formula & symmetry & system & method & remark & result & expt. \\
\hline
TmDyFe4Ni6 & Pmmm & - & DFT-PBE & - & formation energy per atom -0.24 eV atom⁻¹ & - \\
IrWO5 & Amm2 & - & DFT-PBE & - & formation energy per atom -1.36 eV atom⁻¹ & - \\
VSnS2Se2 & P3m1 & - & PBE+D3(BJ) & - & formation energy per atom -0.57 eV atom⁻¹ & - \\
ilmenite-type zinc metasilicate & - & - & vdW-DF2 & doubtful: it includes the strain energy of another functional's geometry & energy difference ΔE with respect to the Imm2 phase -70.45 meV atom⁻¹ & - \\
CrMn2GaN & P4/mmm & - & DFT (LDA) & - & formation energy per atom -0.47 eV atom⁻¹ & - \\
Ti3MoSi3Ge & Pm & - & PET-OMat-S (machine-learned potential) & without LO-TO splitting & highest optical phonon frequency at Γ 438 1/cm & - \\
ordered Mg0.5Zn0.5WO4 & P2 & - & DFT-PBE & doubtful: it includes the strain energy of another functional's geometry & formation energy per atom -2.20 eV atom⁻¹ & - \\
BaV2O6 (barium metavanadate) & C222 & - & PBE+U & - & largest atomic spin magnetic moment 0.000 μ_B & - \\
LiTiAg2 & Fm-3m & constrained to the LiTiPt2 lattice & DFT-PBEsol & - & computed band-gap energy 0.00 eV & - \\
BAlAsSb & R3m & - & PBE+D3 & - & formation energy per atom 0.03 eV atom⁻¹ & - \\
ordered Al0.125In0.125Ga0.75Sb & F-43m & (110) biaxial strain, ε = +3% & PET-OMat-S (machine-learned potential) & - & atomic volume 32.3 A^3/atom & - \\
β-quartz silica & - & (10-10) biaxial strain, ε = -1% & MACE-MPA-0 (machine-learned potential) & - & strain energy per atom 1.883 meV atom⁻¹; mean in-plane stress σ_∥ (positive = tensile) -2.159 GPa & - \\
Ni4Hf4Ge7 & I4/mmm & - & DFT-PBE & - & atomic volume 15.4 A^3/atom & - \\
cubic germanium selenide & - & - & rev-vdW-DF2 & - & formation energy per atom -0.25 eV atom⁻¹ & GeSe (Pnma): formation enthalpy = -50.3 kJ/mol (298.15 K) \\
HfWO4 & P2_1 & - & DFT-PBE & - & formation energy per atom -2.52 eV atom⁻¹ & - \\
galena (lead(II) sulfide) & Fm-3m & - & GW (G₀W₀@LDA) & - & computed minimum vertical band gap 0.870 eV & smallest direct gap = 0.41 eV (rocksalt, 300 K) \\